Ta in hcp Ru at the symmetric tilt grain boundary with boundary plane (20-21) and rotation axis [1-210], one solute atom per 0.72 nm² by DFT-PBEsol (remark: the same calculation in r2SCAN missed its lab check) → segregation energy from a substitutional site in bulk Ru (negative if bound) (most stable site) -0.57 eV